Simulation summary

At the PBEsol level, Ruddlesden-Popper Ca4Ti3O10 ((001) film at +2% biaxial strain, space group Pc) (remark: not checked against measurements; the Ruddlesden-Popper cell can't hold tilts that may lower it) shows a strain energy relative to the stress-free cell of 115.9 meV per formula unit and a mean in-plane stress (positive if tensile) of 3.9 GPa.
At the r2SCAN+rVV10 level, perovskite NaTaO3 ((001) film at +2% biaxial strain, space group P1) (remark: not checked against measurements) shows a strain energy relative to the stress-free cell of 47.7 meV per formula unit and a mean in-plane stress (positive if tensile) of 6.0 GPa.